When Ta4Zr3TiSi4 (space group C2/m, no. 12) is calculated with DFT (r2SCAN), the volume per atom is 17.1 Å³/atom.